Simulation summary

[DFT-PBE] half-Heusler ZrNiGe (space group F-43m): conduction-band effective mass = 0.68 m0